Computed values

formula	theory	remark	result
orthorhombic BaZnOS(001) covered by trigonal NiTe2(0001)	r2SCAN+rVV10 with HSE06 band edges	this method failed a lab check: a barrier's change between two metals on one substrate	φ_Bn 2.65 eV; φ_Bp 0.728 eV
PdS2/WTeSe van der Waals heterostructure	r2SCAN+rVV10 with HSE06 band edges	this method failed a lab check: barrier for holes	barrier height for holes going from WTeSe to PdS2 0.787 eV
interface between Dy and Cd2SeTe(001)	r2SCAN	-	specific interface energy γ_i -2.85 J/m^2
interface between Gd3Si5 and Si(110), with S segregated at the interface	r2SCAN with HSE06 band edges	this method failed a lab check: a barrier's change on adding atoms; 4f levels left out	φ_Bn 0.617 eV; φ_Bp 0.502 eV